| Crystal | Space group | Functional | Remark | ω_max(Γ) [cm-1] |
|---|---|---|---|---|
| NaAsF₆ | I4/m, No. 87 | DFT-r2SCAN | without LO-TO splitting | 689 |
| Tl₂Te₃ | Pnma, No. 62 | DFT-r2SCAN | without LO-TO splitting | 154 |